DFT-HSE06 gives Fe on the Be site in zinc-blende beryllium selenide in F-43m, no. 216 (substitution level 1/27) (remark: doubtful: it includes the strain energy of another functional's geometry) a substitutional energy of 1.22 eV.
DFT-HSE06 gives Sb on the Nb site in A15 Nb3Si (substitution level 1/24) a substitutional energy of 0.04 eV.
DFT (LDA) predicts that Na on the Ba site in scheelite-type barium molybdate(VI) in I4_1/a, no. 88 (substitution level 1/4) (remark: doubtful: it includes the strain energy of another functional's geometry) has a substitutional energy of 6.02 eV.
DFT-PBEsol gives Cd on the Si site in ThSi2-type yttrium disilicide (substitution level 1/20) a substitutional energy of 0.24 eV.
SevenNet-l3i5 (machine-learned potential) predicts that Se substituting for O (next to 1 Mg and 3 Ti) in karrooite (MgTi2O5) in Cmcm (1 in 30) has a substitutional energy of 5.65 eV.
SOGGA predicts that Bi on the As site in AgAsS in Pnma, no. 62 (substitution level 1/8) has a substitutional energy of 0.11 eV.
DFT-r2SCAN predicts that Ni on the Rh site in YRhAl4Ge2 in R-3m, no. 166 (substitution level 1/4) (remark: doubtful) has a substitutional energy of 0.89 eV.
DFT-r2SCAN gives Ge on the Sb site (site 1 of 8) in In3Ga4AlSb8 in Pm, no. 6 (substitution level 1/16) a substitutional energy of 0.76 eV.
DFT-r2SCAN predicts that Mo on the Zr site (site 2 of 2) in Zr4AuC2As in P-6m2, no. 187 (substitution level 1/16) has a substitutional energy of 1.60 eV.
PET-MAD-S 1.6+D3(BJ) (machine-learned potential) predicts that In substituting for Pb in Ra2PbTeO6 in Fm-3m (1 in 4) has a substitutional energy of 0.01 eV.
DFT-r2SCAN gives Se on the Br site (6-fold site) in ordered Rb0.5Li0.5Br in P4/nmm, no. 129 (substitution level 1/16) (remark: doubtful: the cell's symmetry or starting geometry may have kept it from a lower structure) a substitutional energy of 3.12 eV.
vdW-DF-C09 predicts that Cl substituting for F (site 1 of 2) in In2TiF6 in C2/m (1 in 18) (remark: doubtful: it includes the strain energy of another functional's geometry) has a substitutional energy of 2.19 eV.
DFT-r2SCAN gives Cl substituting for Te (site 5 of 6) in Cd3Zn5Te8 in Pmm2 (1 in 16) (remark: doubtful) a substitutional energy of 0.45 eV.
DFT (LDA) gives Pd on the Co site in MgCo2P2 in I4/mmm, no. 139 (substitution level 1/10) (remark: doubtful: it includes the strain energy of another functional's geometry) a substitutional energy of 0.99 eV.
r²SCAN+SOC gives Zr on the Ti site in TiNi2ZnAl4 in I4/mmm, no. 139 (substitution level 1/4) (remark: doubtful: it includes the strain energy of another functional's geometry) a substitutional energy of -0.21 eV.
DFT-HSE06 predicts that Ba on the Y site in LaYP2 in P4/mmm, no. 123 (substitution level 1/8) has a substitutional energy of 2.32 eV.